LuAlHF5 in I4mm by r2SCAN -> mean atomic volume 15 Å3/atom
Cd3Zn2SeTe4 in Cm by Stillinger-Weber (force field) -> mean atomic volume 30 Å3/atom
Hf3Zr5Au8In4 in Amm2 by r2SCAN+rVV10 -> mean atomic volume 20 Å3/atom
Na9Ta2VTe12 in P3m1 by r2SCAN+D3(BJ)-ATM -> mean atomic volume 31 Å3/atom